First-principles data

Within LAK on r²SCAN geometries, an In atom (bonded to 5 O; 3.62 Å from the defect) at interstitial H (charge +1; as a hydroxyl; nearest metals In at 2.7 Å, In at 2.7 Å, Ga at 2.9 Å, In at 3.6 Å and Ga at 4.0 Å) in amorphous InGaZnO4 of low density (5.53 g/cm³) (remark: such values missed their lab check, which had only other elements; a learned potential made the glass) is found to have an indium-115 quadrupolar coupling C_Q of 155 MHz.